Simulation summary

At the r2SCAN meta-GGA level, Ga-substituted polar orthorhombic Hf₀.₅Zr₀.₅O₂ with Ga on 12.5% of cation sites and 3.12% of the O sites vacant to compensate it (clamped to the polar phase's (111) plane at +2% biaxial strain, in its own lowest orientation, one quasi-random Hf14Zr14Ga4O62 cell) (remark: not checked against measurements; the best-oriented polar phase is strongly distorted) shows a pseudocubic short-axis length of 5.057 Å, an intermediate pseudo-cubic cell parameter of 5.124 Å and a largest pseudocubic lattice parameter of 5.300 Å.

At the DFT (PBEsol) level, non-polar orthorhombic (Pbcn) HfO2 with La on 6.25% of the cation sites and compensating vacancies on 1.56% of the O sites (clamped to the polar phase's (111) plane at +1% biaxial strain, in its own lowest orientation, one quasi-random Hf30La2O63 cell) (remark: not checked against measurements) shows a pseudocubic short-axis length of 5.031 Å, an intermediate pseudo-cubic cell parameter of 5.207 Å and a largest pseudocubic lattice parameter of 5.478 Å.

At the r²SCAN+rVV10 level, Sc/Mo co-doped orthorhombic Pbcn HfO₂ with 6.25% Sc and 3.12% Mo on the cation sites (stress-free, one quasi-random Hf29Sc2MoO64 cell) (remark: not checked against measurements) shows a pseudocubic short-axis length of 4.891 Å, an intermediate pseudo-cubic cell parameter of 5.196 Å and a largest pseudocubic lattice parameter of 5.710 Å.

According to r2SCAN meta-GGA, polar orthorhombic (Pca21) HfO2 with Al on 6.25% of the cation sites and Nb on 6.25% of the cation sites (clamped to the polar phase's (001) plane at 0% biaxial strain, in its own lowest orientation, one quasi-random Hf28Al2Nb2O64 cell) (remark: not checked against measurements) has a pseudocubic short-axis length of 4.991 Å, an intermediate pseudo-cubic cell parameter of 5.037 Å and a largest pseudocubic lattice parameter of 5.257 Å.

According to DFT-LDA, Hf₀.₅Zr₀.₅O₂ in the polar orthorhombic phase (space group Pca2_1, No. 29) with uncompensated V_O on 1.56% of O sites (clamped to the polar phase's (111) plane at 0% biaxial strain, in its own lowest orientation, one quasi-random Hf16Zr16O63 cell) (remark: not checked against measurements) has a pseudocubic short-axis length of 5.000 Å, an intermediate pseudo-cubic cell parameter of 5.004 Å and a largest pseudocubic lattice parameter of 5.196 Å.

According to r2SCAN meta-GGA, non-polar orthorhombic (Pbcn) HfO2 with Si on 6.25% of the cation sites and Ti on 6.25% of the cation sites (stress-free, one quasi-random Hf28Si2Ti2O64 cell) (remark: not checked against measurements) has a pseudocubic short-axis length of 4.851 Å, an intermediate pseudo-cubic cell parameter of 5.143 Å and a largest pseudocubic lattice parameter of 5.649 Å.

At the r2SCAN meta-GGA level, Al-doped m-ZrO₂ (P21/c), 12.5 cat% Al, with 3.12% compensating O vacancies (clamped to the polar phase's (001) plane at 0% biaxial strain, in its own lowest orientation, one quasi-random Zr28Al4O62 cell) (remark: not checked against measurements) shows a pseudocubic short-axis length of 5.037 Å, an intermediate pseudo-cubic cell parameter of 5.266 Å and a largest pseudocubic lattice parameter of 5.267 Å.

At the DFT (PBEsol) level, Pbcn-phase Hf₀.₇₅Zr₀.₂₅O₂ with Ti substituting 3.12% of the cations (stress-free, one quasi-random Hf23Zr8TiO64 cell) (remark: not checked against measurements) shows a pseudocubic short-axis length of 4.915 Å, an intermediate pseudo-cubic cell parameter of 5.189 Å and a largest pseudocubic lattice parameter of 5.698 Å.

At the r²SCAN+rVV10 level, monoclinic ZrO₂, space group P21/c, with Ba on 6.25% and Ta on 12.5% of cation sites (stress-free, one quasi-random Zr26Ta4Ba2O64 cell) (remark: not checked against measurements) shows a pseudocubic short-axis length of 5.179 Å, an intermediate pseudo-cubic cell parameter of 5.236 Å and a largest pseudocubic lattice parameter of 5.316 Å.

At the r2SCAN meta-GGA level, antipolar orthorhombic (Pbca) ZrO2 with V on 6.25% of the cation sites and N on 3.12% of the anion sites (stress-free, one quasi-random Zr30V2O62N2 cell) (remark: not checked against measurements) shows a pseudocubic short-axis length of 5.029 Å, an intermediate pseudo-cubic cell parameter of 5.088 Å and a largest pseudocubic lattice parameter of 5.251 Å.

According to r2SCAN meta-GGA, t-HfO₂ (P42/nmc) with 1.56% C on the anion sites and 1.56% compensating O vacancies (per O site) (stress-free, Hf32CO62 cell) (remark: not checked against measurements; the tetragonal cell is distorted, and is tetragonal only on average) has a pseudocubic short-axis length of 5.075 Å, an intermediate pseudo-cubic cell parameter of 5.103 Å and a largest pseudocubic lattice parameter of 5.179 Å.

At the r2SCAN meta-GGA level, non-polar orthorhombic (Pbcn) HfO2 with Ba on 6.25% of the cation sites and compensating vacancies on 3.12% of the O sites (clamped to the polar phase's (111) plane at +2% biaxial strain, in its own lowest orientation, one quasi-random Hf30Ba2O62 cell) (remark: not checked against measurements) shows a pseudocubic short-axis length of 5.069 Å, an intermediate pseudo-cubic cell parameter of 5.247 Å and a largest pseudocubic lattice parameter of 5.481 Å.

At the r²SCAN+rVV10 level, orthorhombic antipolar Hf₀.₅Zr₀.₅O₂ (space group No. 61, Pbca) containing magnesium on 3.12% of its cation sites and charge-balancing oxygen vacancies on 1.56% of its O sites (clamped to the polar phase's (001) plane at +1% biaxial strain, in its own lowest orientation, one quasi-random Zr16Hf15MgO63 cell) (remark: not checked against measurements) shows a pseudocubic short-axis length of 4.981 Å, an intermediate pseudo-cubic cell parameter of 5.088 Å and a largest pseudocubic lattice parameter of 5.294 Å.

At the r2SCAN meta-GGA level, charge-compensated Al-doped Hf₀.₇₅Zr₀.₂₅O₂, space group Pbcn (No. 60), 6.25% cation-site doping, 1.56% of O sites vacant (stress-free, one quasi-random Hf23Zr7Al2O63 cell) (remark: not checked against measurements) shows a pseudocubic short-axis length of 4.911 Å, an intermediate pseudo-cubic cell parameter of 5.190 Å and a largest pseudocubic lattice parameter of 5.683 Å.

According to DFT (PBEsol), tetragonal (P42/nmc) Hf0.5Zr0.5O2 with Mg on 3.12% of the cation sites and Ta on 6.25% of the cation sites (stress-free, one quasi-random Zr15Hf14Ta2MgO64 cell) (remark: not checked against measurements; the tetragonal cell is distorted, and is tetragonal only on average) has a pseudocubic short-axis length of 5.062 Å, an intermediate pseudo-cubic cell parameter of 5.063 Å and a largest pseudocubic lattice parameter of 5.175 Å.

At the DFT (PBEsol) level, orthorhombic antipolar HfO₂ (space group No. 61, Pbca) containing praseodymium on 6.25% of its cation sites and charge-balancing oxygen vacancies on 1.56% of its O sites (stress-free, one quasi-random Hf30Pr2O63 cell) (remark: not checked against measurements) shows a pseudocubic short-axis length of 5.036 Å, an intermediate pseudo-cubic cell parameter of 5.085 Å and a largest pseudocubic lattice parameter of 5.242 Å.

At the r2SCAN meta-GGA level, P42/nmc tetragonal HfO₂ containing 9.38% gallium and 9.38% vanadium on the metal sites (stress-free, one quasi-random Hf26Ga3V3O64 cell) (remark: not checked against measurements; the tetragonal cell is distorted, and is tetragonal only on average) shows a pseudocubic short-axis length of 5.014 Å, an intermediate pseudo-cubic cell parameter of 5.050 Å and a largest pseudocubic lattice parameter of 5.287 Å.

According to DFT-LDA, P42/nmc tetragonal ZrO₂ containing 3.12% barium and 3.12% tungsten on the metal sites (stress-free, one quasi-random Zr30BaWO64 cell) (remark: not checked against measurements) has a pseudocubic short-axis length of 5.055 Å, an intermediate pseudo-cubic cell parameter of 5.071 Å and a largest pseudocubic lattice parameter of 5.146 Å.

According to DFT-LDA, Ti-alloyed polar Pca2₁ HfO₂ with Ti on 12.5% of cation sites (clamped to the polar phase's (111) plane at 0% biaxial strain, in its own lowest orientation, one quasi-random Hf28Ti4O64 cell) (remark: not checked against measurements) has a pseudocubic short-axis length of 4.933 Å, an intermediate pseudo-cubic cell parameter of 4.966 Å and a largest pseudocubic lattice parameter of 5.159 Å.

According to r2SCAN meta-GGA, orthorhombic antipolar HfO₂ (space group No. 61, Pbca) containing lithium on 6.25% of its cation sites and charge-balancing oxygen vacancies on 4.69% of its O sites (stress-free, one quasi-random Hf30Li2O61 cell) (remark: not checked against measurements) has a pseudocubic short-axis length of 4.994 Å, an intermediate pseudo-cubic cell parameter of 5.101 Å and a largest pseudocubic lattice parameter of 5.214 Å.

According to r²SCAN+rVV10, Pbcn-phase HfO₂ with Ti substituting 6.25% of the cations (clamped to the polar phase's (001) plane at +1% biaxial strain, in its own lowest orientation, one quasi-random Hf30Ti2O64 cell) (remark: not checked against measurements) has a pseudocubic short-axis length of 5.048 Å, an intermediate pseudo-cubic cell parameter of 5.274 Å and a largest pseudocubic lattice parameter of 5.549 Å.

At the r2SCAN meta-GGA level, non-polar orthorhombic (Pbcn) HfO2 with La on 3.12% of the cation sites and H on 1.56% of the anion sites (stress-free, one quasi-random Hf31LaO63H cell) (remark: not checked against measurements) shows a pseudocubic short-axis length of 4.930 Å, an intermediate pseudo-cubic cell parameter of 5.231 Å and a largest pseudocubic lattice parameter of 5.738 Å.

According to r²SCAN+rVV10, Ho-doped m-ZrO₂ (P21/c), 12.5 cat% Ho, with 3.12% compensating O vacancies (stress-free, one quasi-random Zr28Ho4O62 cell) (remark: not checked against measurements) has a pseudocubic short-axis length of 5.177 Å, an intermediate pseudo-cubic cell parameter of 5.238 Å and a largest pseudocubic lattice parameter of 5.328 Å.

According to HSE06 hybrid DFT, monoclinic (P21/c) HfO2 with Al on 6.25% of the cation sites and H on 3.12% of the anion sites (stress-free, one quasi-random Hf30Al2O62H2 cell) (remark: not checked against measurements) has a pseudocubic short-axis length of 5.127 Å, an intermediate pseudo-cubic cell parameter of 5.137 Å and a largest pseudocubic lattice parameter of 5.284 Å.

At the r2SCAN meta-GGA level, antipolar orthorhombic (Pbca) HfO₂ doped with 6.25 cat.% Sn (clamped to the polar phase's (111) plane at -2% biaxial strain, in its own lowest orientation, one quasi-random Hf30Sn2O64 cell) (remark: not checked against measurements) shows a pseudocubic short-axis length of 4.973 Å, an intermediate pseudo-cubic cell parameter of 5.029 Å and a largest pseudocubic lattice parameter of 5.196 Å.

At the r2SCAN meta-GGA level, Hf₀.₅Zr₀.₅O₂:Sc,Cl (P21/c monoclinic) with 6.25% cation-site Sc and 3.12% anion-site Cl (stress-free, one quasi-random Hf15Zr15Sc2O62Cl2 cell) (remark: not checked against measurements) shows a pseudocubic short-axis length of 5.145 Å, an intermediate pseudo-cubic cell parameter of 5.253 Å and a largest pseudocubic lattice parameter of 5.277 Å.

According to r2SCAN meta-GGA, monoclinic HfO₂, space group P21/c, with Ba on 6.25% and Ta on 12.5% of cation sites (stress-free, one quasi-random Hf26Ta4Ba2O64 cell) (remark: not checked against measurements) has a pseudocubic short-axis length of 5.147 Å, an intermediate pseudo-cubic cell parameter of 5.196 Å and a largest pseudocubic lattice parameter of 5.421 Å.

According to r²SCAN+rVV10, Ba-substituted polar orthorhombic ZrO₂ with Ba on 6.25% of cation sites and 3.12% of the O sites vacant to compensate it (clamped to the polar phase's (111) plane at 0% biaxial strain, in its own lowest orientation, one quasi-random Zr30Ba2O62 cell) (remark: not checked against measurements) has a pseudocubic short-axis length of 5.053 Å, an intermediate pseudo-cubic cell parameter of 5.141 Å and a largest pseudocubic lattice parameter of 5.317 Å.

At the r2SCAN meta-GGA level, monoclinic Hf₀.₅Zr₀.₅O₂, space group P21/c, with Mg on 6.25% and Ta on 12.5% of cation sites (stress-free, one quasi-random Hf13Zr13Ta4Mg2O64 cell) (remark: not checked against measurements) shows a pseudocubic short-axis length of 5.103 Å, an intermediate pseudo-cubic cell parameter of 5.173 Å and a largest pseudocubic lattice parameter of 5.293 Å.

According to r²SCAN+rVV10, La-substituted polar orthorhombic ZrO₂ with La on 6.25% of cation sites and 1.56% of the O sites vacant to compensate it (clamped to the polar phase's (111) plane at 0% biaxial strain, in its own lowest orientation, one quasi-random Zr30La2O63 cell) (remark: not checked against measurements) has a pseudocubic short-axis length of 5.088 Å, an intermediate pseudo-cubic cell parameter of 5.134 Å and a largest pseudocubic lattice parameter of 5.297 Å.

At the DFT-LDA level, antipolar orthorhombic (Pbca) ZrO2 (clamped to the polar phase's (101) plane at 0% biaxial strain, in its own lowest orientation) (remark: not checked against measurements) shows a pseudocubic short-axis length of 5.016 Å, an intermediate pseudo-cubic cell parameter of 5.026 Å and a largest pseudocubic lattice parameter of 5.203 Å.

According to r2SCAN meta-GGA, ZrO₂:Y,H (P21/c monoclinic) with 3.12% cation-site Y and 1.56% anion-site H (stress-free, one quasi-random Zr31YO63H cell) (remark: not checked against measurements) has a pseudocubic short-axis length of 5.165 Å, an intermediate pseudo-cubic cell parameter of 5.223 Å and a largest pseudocubic lattice parameter of 5.343 Å.